Calculated properties

DFT-HSE06 run on RbKBa4O5 in P2/m finished: calculated minimum direct band gap = 2.62 eV, calculated electronic band gap Eg with SOC included = 2.58 eV